vdW-DF-cx run on YAu4 [I4/mmm] finished: ΔEf = -0.50 eV atom⁻¹
optB88-vdW run on TaNb2Ti2N5 [P3m1] finished: ΔEf = -1.48 eV atom⁻¹
PET-MAD-S 1.6 (machine-learned potential) run on Rh3Cd [P63/mmc] finished: ΔEf = 0.06 eV atom⁻¹
DFT-r2SCAN run on CsScS2 [P6_3/mmc] finished: ΔEf = -1.98 eV atom⁻¹
DFT-PBEsol run on HfZrAu4Cu2Zn4 [C2/m] finished: ΔEf = -0.29 eV atom⁻¹
RPA@r2SCAN run on NbOsAs [F-43m] finished: ΔEf = -0.34 eV atom⁻¹
DFT-HSE06 run on Zr2Zn2Ag2InAl [P-4m2] (remark: doubtful: it includes the strain energy of another functional's geometry) finished: ΔEf = -0.12 eV atom⁻¹
vdW-DF-cx run on Al5P4Sb [R3m] (remark: doubtful: it includes the strain energy of another functional's geometry) finished: ΔEf = -0.46 eV atom⁻¹